compound  symmetry  functional  result
C4H12I4PtS2  #14  r2SCAN+rVV10  S-site Vzz -17.4 ×10²¹ V/m²; (Vxx − Vyy)/Vzz at the S site 0.34; magnitude of the S quadrupole coupling constant 29.2 MHz; highest NQR transition frequency for S 14.9 MHz
Ba2AuIn3Al4  #115  r2SCAN  Ba-site Vzz -2.69 ×10²¹ V/m²; (Vxx − Vyy)/Vzz at the Ba site 0.63; magnitude of the Ba quadrupole coupling constant 15.3 MHz; highest NQR transition frequency for Ba 8.17 MHz
Sr3CaAu2  #12  r2SCAN  Ca-site Vzz 1.67 ×10²¹ V/m²; (Vxx − Vyy)/Vzz at the Ca site 0.32; magnitude of the Ca quadrupole coupling constant 1.65 MHz; highest NQR transition frequency for Ca 0.349 MHz
Cu3RhF8  #1  r2SCAN+U  Rh-site Vzz -3.18 ×10²¹ V/m²; (Vxx − Vyy)/Vzz at the Rh site 0.79
CeCuAl3  #107  r2SCAN  Cu-site Vzz 0.64 ×10²¹ V/m²; (Vxx − Vyy)/Vzz at the Cu site 0.02; magnitude of the Cu quadrupole coupling constant 3.42 MHz; highest NQR transition frequency for Cu 1.71 MHz
MgZn2-type GdOs2  -  r2SCAN  Gd-site Vzz -1.96 ×10²¹ V/m²; (Vxx − Vyy)/Vzz at the Gd site 0.00; magnitude of the Gd quadrupole coupling constant 60.3 MHz; highest NQR transition frequency for Gd 30.1 MHz
AgCo4Se8  #216  r2SCAN  Ag-site Vzz 0.00 ×10²¹ V/m²; Co-site Vzz -0.14 ×10²¹ V/m²; (Vxx − Vyy)/Vzz at the Co site 0.00; magnitude of the Co quadrupole coupling constant 1.45 MHz; highest NQR transition frequency for Co 0.310 MHz
MgCdTe2  #115  r2SCAN+rVV10  Mg-site Vzz 0.111 ×10²¹ V/m²; (Vxx − Vyy)/Vzz at the Mg site 0.00; magnitude of the Mg quadrupole coupling constant 0.535 MHz; highest NQR transition frequency for Mg 0.160 MHz; Cd-site Vzz -0.37 ×10²¹ V/m²; (Vxx − Vyy)/Vzz at the Cd site 0.00